DFT results

When ZrCuAs2 (I4/mmm) is calculated with DFT (r2SCAN), the d<sub>NN</sub>(Cu–As) is 2.52 angstrom, the first-neighbor distance r(As–As) is 2.64 angstrom and the d<sub>NN</sub>(Zr–As) is 2.80 angstrom.
When YRuGe (Pnma) is calculated with DFT (r2SCAN), the compression modulus is 132 GPa.
We ran r2SCAN+rVV10 on C<sub>18</sub>H<sub>36</sub>Cl<sub>4</sub>N<sub>8</sub>O<sub>6</sub>Pt (P-1) and found that its d<sub>NN</sub>(H–O) is 1.01 angstrom, its d<sub>NN</sub>(N–H) is 1.02 angstrom, its d<sub>NN</sub>(H–C) is 1.08 angstrom, its d<sub>NN</sub>(C–O) is 1.24 angstrom, its d<sub>NN</sub>(N–C) is 1.28 angstrom and its d<sub>NN</sub>(N–Pt) is 2.02 angstrom.
When MoP2 (Cmc21) is calculated with DFT (r2SCAN), the R(450 nm) is 47 %, the R(550 nm) is 48 %, the R(633 nm) is 47 % and the R(650 nm) is 47 %.